Simulation summary

Formula, Symmetry, Functional, Modulus of rigidity (G) [GPa], E [GPa]
Si₃Ti₂Zr₃, "P6₃/mcm, no. 193", r²SCAN, 97, 236
Mo₃Ta₄W₂, "I4/mmm, no. 139", r²SCAN, 91, 244
YHf15Ti16Al16, P-3m1, r²SCAN, 76, 185
BNiV, "Pnma, no. 62", r²SCAN, 179, 443